Computed values

Compound & System & Method & Remark & IR band intensity per simulation cell (electric field along the surface normal) [km/mol] \\
\hline
α-cristobalite SiO2(101) with 4.9 single silanols per nm² & band of the Si-O stretch of OH bonded to Si (2 modes per cell) at the reacting site after the step Ge-O-H* + Hf(NMe2)4 → Ge-O-Hf(NMe2)3* + HNMe2 (earlier: GeCl4 binds at O-H and loses Cl as HCl, then H2O replaces the grafted group's Cl with OH, releasing HCl (three times)), 1.6 nm² cell & r2SCAN+rVV10 & not checked against measurements; the product may have lower forms & 25 \\